Crystal  Symmetry  Case  Theory  ⟨d(F–Zn)⟩ over 4 Zn neighbors of the defect F [Å]
wurtzite ZnO  P63mc  F on O's site, charge +1, C3v symmetry  HSE06 at r2SCAN's lattice  2.168